DFT results

Within HSE06 (relaxed in HSE06), H interstitial in low-density amorphous InGaZnO4 (4.75 g/cm³) (EF at CBM, ½H2 as reference state, 168-atom structure no. 2) (remark: a learned potential made the glass; not checked against measurements) is found to have a formation energy at the most stable site in charge state +1 of -1.01 eV and a minimum E_form over sites (q = -1, non-hydride structures omitted at q = -1) of 0.26 eV.